| formula | system | method | remark | result |
|---|---|---|---|---|
| O-precovered Ru(0001) (0.25 ML, hcp sites, 2×2) | surface Ru atom (bonded to 9 Ru, and to S of the adsorbate; 0.9 Å below the adsorbate-free surface's top heavy atom) beside reacted SF4 (split into F3S (on Ru) and F (on Ru)), adsorbed at a surface density of 0.99 × 10¹⁴ per cm² | RPBE ΔSCF on r2SCAN+rVV10 geometries | its lab check passed, but had no case like this; other products may be lower | Fermi-referenced Ru 3d5/2 XPS binding energy calibrated to a single measured peak 279.93 eV; Ru 3d5/2 chemical shift referenced to the substrate's own Ru 3d5/2 line -0.06 eV |
| clean RuAl(110) slab | surface Ru atom (bonded to 6 Al and 4 Ru, and to O of the adsorbate; level with the adsorbate-free surface's top heavy atom) beside intact adsorbed Si(OEt)4, adsorbed at a surface density of 1.00 × 10¹⁴ per cm² | PBEsol ΔSCF on r2SCAN+rVV10 geometries | its lab check passed, but had no case like this; its calibration, in a metal, may not carry over; at best metastable, as a reacted form is lower | Fermi-referenced Ru 3d5/2 XPS binding energy calibrated to a single measured peak 278.74 eV |